Computed values

We ran r²SCAN+rVV10//rev-vdW-DF2 on scission of the bond between Al and N(CH<sub>3</sub>)<sub>2</sub> in Al(N(CH<sub>3</sub>)<sub>2</sub>)2(acac)* giving Al(N(CH<sub>3</sub>)<sub>2</sub>)(acac)* + N(CH<sub>3</sub>)<sub>2</sub>* on the Al/Ni-terminated NiAl(110) slab (acac: acetylacetonate) (remark: this method puts whole depositions too far uphill) and found that its ΔE<sub>rxn</sub> (species adsorbed separately) is -0.17 eV.
When H2O adsorbed on a full inhibitor layer of trichloro(propyl)silane (bound by Si(nPr)Cl3 → SiC3H7Cl2* + Cl*; 2.0 per nm²) on bare Cu(111) (1.48 nm² cell, gas at 10 Pa) is calculated with transition-state theory on rev-vdW-DF2//r²SCAN+rVV10 (remark: r2SCAN+rVV10 missed its lab check on layers' densities and losses; includes a rearrangement of the surface), the log10 θ<sub>eq</sub> of the intact molecule at 250 °C, neglecting reactions is -9.5.
When the elementary step N<sub>2</sub>H<sub>4</sub>* + Cl* → NH<sub>2</sub>NH* + HCl* on Rh(111) is calculated with optB88-vdW//rev-vdW-DF2 (remark: the same calculation in rev-vdW-DF2 missed its lab check), the E<sub>a</sub> relative to separately adsorbed reactants is 1.42 eV.
When an ordered monolayer of the thiol C2H6S (R-SH → RS* + H*, R = ethyl, H* on a surface anion) on pristine (-111) facet of monoclinic-phase HfO<sub>2</sub> (areal density 4.58 nm⁻², 2-molecule supercell) is calculated with rev-vdW-DF2 (remark: protons moved, so the layer isn't quite the equation's product), the mean count of surface attachment bonds is 1 per molecule and the average S–Hf bond length (molecule–surface) is 2.69 Å.
We ran r²SCAN+rVV10 on rescaled rev-vdW-DF2 geometries on a single Sb_Si defect 1.4 Å beneath the Si-terminated NiSi<sub>2</sub>(111) surface (remark: the same calculation in rev-vdW-DF2 missed its lab check on pure metals; metastable, as the impurity lies lower away from the site) and found that its formation energy of substitutional Sb at the Si site relative to SbH<sub>3</sub>(g) − 3/2 H<sub>2</sub>(g) and Si(s) is 0.73 eV and its impurity segregation energy, E(this site) − E(same site type 4.6 Å deep) is -0.01 eV.
When the surface reaction SiHI<sub>2</sub>* → SiI<sub>2</sub>* + H* on the Ni-terminated δ-Ni<sub>2</sub>Si(100) surface (axes b < a < c) is calculated with harmonic transition-state theory on r²SCAN+rVV10//rev-vdW-DF2 (remark: the same calculation in rev-vdW-DF2 missed its lab check on barriers), the log₁₀ of the forward rate constant k<sub>f</sub> (s⁻¹) at 200 °C is 7.9, the log₁₀ of the forward rate constant k<sub>f</sub> (s⁻¹) at 300 °C is 8.9 and the log₁₀ of the forward rate constant k<sub>f</sub> (s⁻¹) at 400 °C is 9.6.
We ran CCSD(T)//ωB97X-D3(BJ) on the reaction SiI<sub>3</sub>(g) + e⁻ → SiI<sub>2</sub>⁺(g) + I(g) + 2e⁻ (remark: not checked against measurements) and found that its minimum energy thermochemically required for the reaction at 0 K is 10.14 eV.
We ran r²SCAN on wurtzite GaN with La on 16.7% of the cation sites ((0001) film at -3% biaxial strain, one quasi-random Ga40La8N48 cell) (remark: not checked against measurements) and found that its static k value perpendicular to the c-axis at fixed strain is 12.23 and its clamped static relative permittivity along the c axis is 14.23.
We ran ωB97M-V/SMD//B3LYP-D4 on the first intermediate in the aqueous cleavage of the Si-Si bond of Si(SiH3)F2-SiH3 (a cluster model of silicon) by water (helped by ethylenediamine) (3 further explicit waters, etchant at 1 mol/L, associative path; at this point: adduct) and found that its Si-Si Wiberg bond order (bond to the leaving group) is 0.90, its net atomic charge of the silicon centre from intrinsic atomic orbitals is 1.16 e, its IAO partial charge of the leaving silicon atom is 0.28 e and its Wiberg bond order (WBO) of the new silicon–oxygen bond is 0.72.
We ran HSE06 on N-doped amorphous Ga-Zn-O (one N_O, Ga:Zn = 1:2) (O site originally coordinated by two Ga at 1.83 and 1.85 Å and one Zn at 1.99 Å) (remark: a learned potential made the glass; not checked against measurements, and a related check on crystals missed; the RPA puts such levels lower in energy; one site in one model) and found that its (+1/-1) transition level below the conduction band is 1.53 eV.
When slip by 1/6[11-2] on (111) in GaP [F-43m] (in the glide set, under 2% compressive biaxial strain in the plane) is calculated with PBEsol on r²SCAN geometries (remark: not checked against measurements), the γ<sub>us</sub> (normal relaxation only) is 1516 mJ/m² and the GSFE at full slip (normal relaxation only) is 21.9 mJ/m².
We ran B3LYP-D4/C-PCM on the third intermediate in the aqueous cleavage of the Si-O bond of Si(NH2)2(OH)-OSiH3 (a cluster model of silicon oxynitride) by HF2⁻ (3 further explicit waters, etchant at 1 mol/L, associative path; at this point: adduct) and found that its Si-O bond distance (bond to the leaving group) is 1.775 Å, its new Si–F bond length is 1.718 Å and its new bond–leaving group bond angle is 91 degrees.
We ran CCSD(T)//ωB97X-D3(BJ) on gaseous GaH(NH2)2 (name: diamidohydridogallium) (remark: not checked against measurements; the ion is at best metastable) and found that its electron affinity (adiabatic) is -0.33 eV and its vertical detachment energy of the anion is 0.50 eV.
We ran PBEsol ΔSCF on r²SCAN+rVV10 geometries on a surface Al atom (bonded to 6 Ru and Al, and to F of the adsorbate; 0.1 Å above the adsorbate-free surface's top heavy atom) beside reacted WF6 (split into F4W (on Al and Ru) and 2 × F (on Al and Ru)) on clean RuAl(110) (adsorbate coverage of 1.00 per nm²) (remark: its lab check passed, but had no case like this; other products may be lower) and found that its XPS chemical shift of Al 2p3/2 from the substrate component is 0.79 eV.
We ran LDA on r²SCAN geometries on the (111) nanotwin three interplanar spacings thick in Ru [Fm-3m, No. 225] (for the two interfaces together) (remark: not checked against measurements) and found that its fault energy per unit area is -529 mJ/m².
We ran B2GP-PLYP-D3(BJ)//ωB97X-D3(BJ) on dissociative electron capture by gaseous RuBr<sub>3</sub> to give RuBr<sub>2</sub> + Br⁻ (remark: not checked against measurements) and found that its minimum energy thermochemically required for the reaction at 0 K is -1.13 eV.
When the gas-phase reaction Ge(allyl)Me3 → GeMe3 + allyl is calculated with a collision-limit estimate on PBE0-D3(BJ) (remark: not checked against measurements), the upper bound on log10(k∞/s⁻¹) at 200 °C is -10.0, the upper bound on log10(k∞/s⁻¹) at 300 °C is -5.0 and the upper bound on log10(k∞/s⁻¹) at 400 °C is -1.5.
We ran r²SCAN+rVV10 on MoO2Cl2 adsorbed on a full inhibitor layer of 1,3-dimethylimidazol-2-ylidene (bound by IMe + H* → C5H9N2*; 0.7 per nm²) on amorphous SiO<sub>2</sub> with 4.1 OH/nm² (1.45 nm² supercell) (remark: not checked against measurements; includes a rearrangement of the surface; one patch of a glass that a learned potential made; the slab has a lower form) and found that its molecular E<sub>ads</sub>, negative for exothermic adsorption is -1.49 eV.
When gaseous Ru(CO)4(PH3) (name: tetracarbonyl(phosphine)ruthenium) is calculated with B2GP-PLYP-D3(BJ)//ωB97X-D3(BJ) (remark: not checked against measurements; the ion is at best metastable), the electron affinity (adiabatic) is 0.43 eV and the vertical detachment energy of the anion is 1.65 eV.
We ran B3LYP-D4/C-PCM on the first intermediate in the aqueous cleavage of the Ga-O bond of Ga(OH)2(H2O)-OIn(OH)2(H2O) (a cluster model of an oxide of In, Ga, Zn or Sn, such as IGZO or ITO) by HF2⁻ (3 further explicit waters, etchant at 1 mol/L, a path on which the metal first binds the new group; at this point: with the bond whole and a new group other than water on the metal) and found that its Ga-O bond distance (bond to the leaving group) is 1.881 Å, its new Ga–F bond length is 1.825 Å and its new bond–leaving group bond angle is 107 degrees.
We ran r²SCAN on a Si dangling bond (backed by three O) near the interface of SiO2 on Si(001) (model 2) (2.6 Å into the amorphous SiO2 from interface 1) (remark: one site in one model; shallow levels aren't counted) and found that its thermodynamically stable charge state across the entire band gap of Si is 0.00 e.
We ran ωB97M-V//r²SCAN+rVV10 on the reaction O-H* + Ru(chd)(CO)3 → O-Ru(CO)3(chd·H)* (Ru(chd)(CO)3 = tricarbonyl(1,3-cyclohexadiene)ruthenium) on amorphous Al<sub>2</sub>O<sub>3</sub> with 7.2 OH/nm² (1.11 nm² supercell) (remark: r2SCAN+rVV10 missed its lab check on barriers; a lower path may exist; one patch of a glass that a learned potential made; the slab has a lower form) and found that its activation barrier relative to the adsorbed state is 1.96 eV and its saddle-point energy relative to the isolated reactants is 1.00 eV.
We ran harmonic transition-state theory on r²SCAN+rVV10//rev-vdW-DF2 on SiHCl<sub>2</sub>(a) → SiCl<sub>2</sub>(a) + H(a) on CoSi<sub>2</sub>(110)-Co/Si (remark: the same calculation in rev-vdW-DF2 missed its lab check on barriers) and found that its log₁₀ of the forward rate constant k<sub>f</sub> (s⁻¹) at 200 °C is 13.0, its log₁₀ of the forward rate constant k<sub>f</sub> (s⁻¹) at 300 °C is 13.1, its log₁₀ of the forward rate constant k<sub>f</sub> (s⁻¹) at 400 °C is 13.1 and its log10 of the backward rate constant in site⁻¹ s⁻¹ at 300 °C and unit coverages is 12.3.
When the gas-phase ligand exchange IrF6 + SiH2I2 → IrF5I + SiH2FI is calculated with ωB97M-V//ωB97X-D3(BJ) (remark: not checked against measurements; strong spin-orbit coupling is left out), the H(products) − H(reactants) at 298 K is -130.0 kJ mol⁻¹, the Gibbs free energy change for the reaction at 100 °C and 1 bar is -143.2 kJ mol⁻¹, the Gibbs free energy change for the reaction at 200 °C and 1 bar is -146.6 kJ mol⁻¹, the Gibbs free energy change for the reaction at 300 °C and 1 bar is -150.0 kJ mol⁻¹ and the Gibbs free energy change for the reaction at 400 °C and 1 bar is -153.5 kJ mol⁻¹.